With rVV10, we obtain for a 2D sheet of NiMn₂O₈ (space group P3̄) (2L) a net spin moment of 0.18 μB/atom.
With PBEsol, we obtain for BaSbAsO₆ (space group P312) an atomic volume of 14.6 Å3/atom.
Calculations on δ-WN (space group P-6m2) with r²SCAN+SOC yield a density of states N(E) averaged over approximately EF ± 0.4 eV of 0.516 states/eV per atom.
With r²SCAN+D3(BJ), we obtain for a neutral interstitial H atom in AlGa₂N₃ (space group P4̄m2) (48-atom host supercell, chemical potentials taken from the elemental phases) a formation energy E_f of 3.46 eV.
With PBEsol, we obtain for Ni₇PdFe₄ (space group P1̄) a softest optical mode frequency at q = 0 (negative if unstable) of 105.4 1/cm.
With PET-OMat-S (machine-learned potential), we obtain for NiPt₂Fe₃ (space group P4/mmm) an atomic volume of 13.1 Å3/atom.
Calculations on Ni₄Pt₅ (space group C2/m) with mBEEF (remark: doubtful: it includes the strain energy of another functional's geometry) yield a formation energy per atom of -0.14 eV atom⁻¹.
With PBEsol+DMFT, we obtain for a L21 AlCu₂Mn(110) slab (slab thickness = 8.3 Å) a largest long-lived d-shell local moment in the paramagnetic state of 3.714 μB and a maximum instantaneous local moment of a d shell of 3.813 μB.
With r2SCAN, we obtain for H substituting for O (4-fold site) in YVO3 (space group Pnma) (1 in 24) an a of 5.646 Å, a lattice constant b of 7.536 Å, a c of 5.265 Å, an average distance from the dopant site to its 4 nearest neighbors of 2.152 Å and a lattice volume change on a per-atom basis of -0.192 %.
Calculations on Si on the Al site (site 1 of 2) in Al₂NiRh (space group P4/mmm) (1 out of 12) with r2SCAN yield a density of states N(E) averaged over approximately EF ± 0.4 eV of 0.471 states/eV per atom.
With vdW-DF3-opt2, we obtain for a Zn₂NiRh(110) slab (space group Fm3̄m) (slab thickness = 6.2 Å) a vacuum work function of 5.01 eV.
With HSE12s, we obtain for a Pd₄SrSi₂(001) slab (space group P4₂/mnm) (slab thickness = 7.5 Å) a vacuum work function of 3.46 eV.